Calculated properties

WF6 adsorbed on a full inhibitor layer of aniline (bound by aniline + OH* → C6H6N* + H2O; 4.5 per nm²) on amorphous Al2O3 with 7.2 OH/nm² (lateral cell area 1.11 nm², under 10 Pa of gas) was studied in transition-state theory on r2SCAN+rVV10 (remark: not checked against measurements; one patch of a glass that a learned potential made; the slab has a lower form; with estimated vibrations), where its log10 θeq of the intact molecule at 400 °C, neglecting reactions equals -10.2.
Within transition-state theory on r2SCAN+rVV10, bis(ethylcyclopentadienyl)ruthenium adsorbed on a full inhibitor layer of ethanol (bound by EtOH → C2H5O* + ½ H2; 5.7 per nm²) on bare (0001) face of ruthenium (lateral cell area 1.57 nm², under 10 Pa of gas) (remark: not checked against measurements; with estimated vibrations) is found to have a log10 θeq of the intact molecule at 250 °C, neglecting reactions of -8.9.
Si2Cl6 adsorbed on methyl-terminated amorphous SiO2 with residual OH (2.8 Si-CH3 and 1.4 OH per nm²), a model of SiOCH (lateral cell area 1.45 nm², under 10 Pa of gas) was studied in transition-state theory on r2SCAN+rVV10 (remark: not checked against measurements; one patch of a glass that a learned potential made; the slab may have a lower form), where its log10 θeq of the intact molecule at 250 °C, neglecting reactions equals -8.6.
Within transition-state theory on optB88-vdW//r2SCAN+rVV10, bis(tert-butylimido)bis(dimethylamido)molybdenum adsorbed on a full inhibitor layer of butanal (bound by butanal → C4H8O*; 0.9 per nm²) on amorphous Si3N4 film surface with NH2 and NH site densities of 4.3 and 4.3 nm⁻², respectively (lateral cell area 1.16 nm², under 10 Pa of gas) (remark: not checked against measurements; crowded by its periodic images; one patch of a glass that a learned potential made; the slab has a lower form; with estimated vibrations) is found to have a log10 θeq of the intact molecule at 250 °C, neglecting reactions of -1.2.
Within transition-state theory on optB88-vdW//r2SCAN+rVV10, Mo(CO)6 adsorbed on a full inhibitor layer of benzaldehyde (bound by benzaldehyde → C7H5O* + ½ H2; 2.0 per nm²) on bare W(110) (1.48 nm² cell, gas at 10 Pa) (remark: not checked against measurements; with estimated vibrations) is found to have a log10 θeq of the intact molecule at 250 °C, neglecting reactions of -10.3.
Tetrakis(tert-butoxo)hafnium adsorbed on a full inhibitor layer of acetic acid (bound by AcOH + OH* → C2H3O2* + H2O; 6.7 per nm²), less one molecule per cell, on amorphous HfO2 with 6.7 OH/nm² (lateral cell area 1.19 nm², under 10 Pa of gas) was studied in transition-state theory on optB88-vdW//r2SCAN+rVV10 (remark: not checked against measurements; crowded by its periodic images; one patch of a glass that a learned potential made; with estimated vibrations), where its log10 θeq of the intact molecule at 250 °C, neglecting reactions equals -5.1.